| formula | symmetry | method | remark | net magnetization [μB per atom] |
|---|---|---|---|---|
| LaCoGa | Pnma | DFT (r2SCAN) | - | 0.0 |
| AlSiCN | P3m1 | DFT (r2SCAN) | - | 0.0 |
| trigonal Ba4RhPd3 | P-3m1 | DFT (r2SCAN) | - | 0.0 |
| orthorhombic Sc2PdGe6 | Cmce | BEEF-vdW | - | 0.0 |
| KCu6O8 | P42/nmc | DFT (r2SCAN) | the magnetic order is undecided | 0.0 |
| monoclinic CsNb8O14 | C2/m | DFT (r2SCAN) | - | 0.0 |
| triclinic Mn2GeSi4O12 | P-1 | r²SCAN+U+rVV10 | - | 0.0 |
| MgZnBeTe3 | P61 | r²SCAN+rVV10 | - | 0.0 |
| orthorhombic ZrSi2 | Cmcm | DFT (r2SCAN) | - | 0.0 |
| tetragonal Mo3Sb6As | I4/mmm | r²SCAN+rVV10 | - | 0.0 |
| rhombohedral Ag4Sn7Se16 | R-3m | r²SCAN+rVV10 | - | 0.0 |
| Gd3Al4SiO11N | F222 | DFT (r2SCAN) | the magnetic order is undecided | 0.2 |
| Zr9Sn4C6 | R-3m | DFT (r2SCAN) | - | 0.0 |
| cubic Nd2Mn2O7 | Fd-3m | DFT (r2SCAN) | 4f moments left out | 0.5 |
| monoclinic NbNi4IrCuTe2 | C2/m | DFT (r2SCAN) | - | 0.0 |
| rhombohedral Li2TiCl6 | R-3 | r²SCAN+rVV10 | - | 0.0 |
| Ba3Pb2(BO3)3Br | C2221 | r²SCAN+rVV10 | - | 0.0 |
| tetragonal Sc3Ga4Al7 | P4/mmm | DFT (r2SCAN) | - | 0.0 |
| rhombohedral W2O7 | R3 | DFT (r2SCAN) | the magnetic order is undecided | 0.1 |
| triclinic Ba5TaMo4O9F21 | P1 | DFT (r2SCAN) | - | 0.0 |
| GeNbSe | C2/m | r²SCAN+rVV10 | - | 0.0 |
| tetragonal ZnSnN2 | P-4m2 | hybrid DFT (HSE06) | - | 0.0 |
| trigonal Ta3Ga2C2 | P-3m1 | DFT (r2SCAN) | - | 0.0 |
| rhombohedral CuBe4AlO6 | R-3m | r²SCAN+U | - | 0.0 |
| Si16O31 | C2 | r²SCAN+rVV10 | - | 0.0 |
| CeCo2P2 | I4/mmm | DFT (r2SCAN) | - | 0.0 |
| Zr6Al4N3 | Cmcm | DFT (r2SCAN) | - | 0.0 |
| orthorhombic PtSiS | Pca2_1 | DFT (PBEsol) | - | 0.0 |
| monoclinic ScTa2C3 | C2/m | DFT (r2SCAN) | - | 0.0 |
| orthorhombic InClF2 | Cmcm | r²SCAN+rVV10 | - | 0.0 |
| monoclinic HgZn6O7 | C2 | r²SCAN+rVV10 | - | 0.0 |
| rhombohedral TiNbN2 | R-3m | DFT (r2SCAN) | - | 0.0 |